r2SCAN+rVV10//rev-vdW-DF2 run on elementary step Mo(CO)5* + * → Mo(CO)4* + CO* on tetragonal MoSi2(112) with Si termination (remark: this method puts whole depositions too far uphill) finished: ΔEr (each adsorbed species calculated separately) = -0.39 eV
r2SCAN-D4//ωB97X-D3(BJ) run on electron-impact dissociative attachment of GeF3Br gas forming GeF2Br and F⁻ (remark: not checked against measurements) finished: thermochemical threshold at 0 K = 1.78 eV
HSE06-D3//r2SCAN+rVV10 run on SiH3(NiPr2) precursor or reactant on a fluorinated hexagonal wurtzite ZnO(10-10) surface with 11.9 fluorine atoms per nm², molecular adsorption, coverage 0.75 nm⁻² (remark: not checked against measurements; the surface is metastable, as it has a lower form; a bond of the surface opens) finished: adsorption energy, defined as E(adsorbate/surface) − E(surface) − E(free adsorbate) = -1.28 eV
ωB97M-V/SMD//B3LYP-D4 with 12 explicit outer waters plus a DLPNO-CCSD(T) correction found without them run on the aqueous equilibrium [Y(OH)2(H2O)5]⁺ ⇌ [Y(OH)3(H2O)4] + H⁺ (remark: the same calculation in ωB97M-V/SMD missed its lab check; the method's mean absolute error on like measurements is 1.9 log units) finished: acid dissociation exponent at 25 °C = 11.1
r2SCAN meta-GGA run on β-trisilicon tetranitride (P6_3/m), O_i, overall spin moment 1 μB when the defect charge is +1, 0 μB when it is 0, metastable arrangement when it is 0 (remark: from an extrapolated curve; such barriers missed their lab check, and real ones can be far lower) finished: classical thermal barrier for hole capture from the 1D configuration-coordinate model, starting charge state 0 = 0.09 eV, Marcus barrier for hole capture in charge state 0 = 0.10 eV
RPBE ΔSCF on r2SCAN+rVV10 geometries run on half-monolayer (2×1) phase of O in triply coordinated sites on Mo(110), O atom (bonded to C and Hf; one of 2 alike) of intact adsorbed Hf(OMe)4, coverage 0.89 × 10¹⁴ cm⁻² (remark: its lab check passed, but had no case like this; the hole is probably overscreened in this small cell) finished: O 1s core-electron binding energy (CEBE) from EF on a scale anchored to one measured line = 531.37 eV
transition-state theory on rev-vdW-DF2//r2SCAN+rVV10 run on clean TiN (100) facet, reaction HfCpCl3 → Hf(C5H5)Cl2* + Cl* (HfCpCl3 = trichloro(cyclopentadienyl)hafnium), supercell area 1.16 nm², p_gas = 10 Pa (remark: this method missed its lab check on sticking probabilities; the product can fall back, so it assumes a further step that takes 1 s) finished: log10 of the site-normalized net reaction rate in s⁻¹ at 150 °C, with competing channels neglected = -1.0, log10 of the site-normalized net reaction rate in s⁻¹ at 250 °C, with competing channels neglected = -0.6, log10 of the site-normalized net reaction rate in s⁻¹ at 350 °C, with competing channels neglected = -0.4, log10 of the site-normalized net reaction rate in s⁻¹ at 450 °C, with competing channels neglected = -0.8
r2SCAN-D4//ωB97X-D3(BJ) run on the gas-phase ion-pair formation e⁻ + TiF(NH3) → Ti(NH3)⁺ + F⁻ + e⁻ (remark: not checked against measurements; a ground state's spin is unsure) finished: thermochemical threshold at 0 K = 8.25 eV
r2SCAN+rVV10 run on single Co atom on free-standing monolayer 1H-MoSe2 with one Se of the top layer substituted by O (remark: not checked against measurements; assumes that the spin changes freely) finished: Eb(top→bottom) through the sheet, referenced to the landing site = 1.52 eV, permeation barrier through the sheet from the lower side, relative to the adsorption site where the atom lands = 1.50 eV
HSE06 hybrid DFT run on Tm-substituted m-phase ZrO2 (P21/c) with a Tm cation fraction of 12.5% and a compensating O-vacancy fraction of 3.12%, zero pressure, one Zr28Tm4O62 SQS (remark: not checked against measurements; 4f levels left out) finished: calculated band gap Eg (counting any defect levels) = 5.32 eV
HSE06 on r2SCAN geometries run on a-In–Ga–Zn–O with cation ratio In:Ga:Zn = 1:1:2, Ga atom (bonded to 4 O; 3.58 Å from the defect) at an O vacancy (charge 0; the missing O was bonded to 1 In and 3 Zn; nearest metals In at 1.6 Å, Zn at 1.8 Å, Zn at 2.3 Å, Zn at 2.4 Å and Ga at 3.6 Å) (remark: such values missed their lab check; a learned potential made the glass) finished: C_Q(⁷¹Ga) = -18.5 MHz
transition-state theory on rev-vdW-DF2//r2SCAN+rVV10 run on bare tungsten(110), reaction MoO2Cl2 → MoOCl2* + O* at a full inhibitor layer of butanal (bound by butanal → C4H7O* + ½ H2; 4.0 per nm²), supercell area 1.48 nm², p_gas = 10 Pa (remark: not checked against measurements; the inhibitors move aside, over an unknown barrier; the product can fall back, so it assumes a further step that takes 1 s; with estimated vibrations) finished: log10 of the site-normalized net reaction rate in s⁻¹ at 250 °C, with competing channels neglected = 1.8, log10 of the site-normalized net reaction rate in s⁻¹ at 400 °C, with competing channels neglected = -1.7, log10 of the site-normalized net reaction rate in s⁻¹ at 550 °C, with competing channels neglected = -4.0